First-principles data

1. Al<sub>7</sub>CaCu<sub>5</sub> (Imm2): r²SCAN energy of chlorine adsorption with the regularized-restored SCAN (r²SCAN) functional -1.76 eV
2. Al<sub>13</sub>Cu<sub>2</sub>Ge<sub>2</sub>Ni<sub>12</sub> (P-3m1), (0001) surface: r²SCAN energy of chlorine adsorption with the regularized-restored SCAN (r²SCAN) functional -0.34 eV
3. Cu<sub>9</sub>Mg<sub>10</sub>Si<sub>2</sub> (Fmm2), (001) surface, slab: large: r²SCAN energy of chlorine adsorption with the regularized-restored SCAN (r²SCAN) functional -1.96 eV, ΔE<sub>ads</sub>(OH) at the r²SCAN level -1.73 eV, r2SCAN adsorption energy of Cl relative to that of OH -0.23 eV
4. HfTi2N (Cmmm), (100) surface, slab: large: r²SCAN energy of chlorine adsorption with the regularized-restored SCAN (r²SCAN) functional -3.00 eV, ΔE<sub>ads</sub>(OH) at the r²SCAN level -2.71 eV, r2SCAN adsorption energy of Cl relative to that of OH -0.29 eV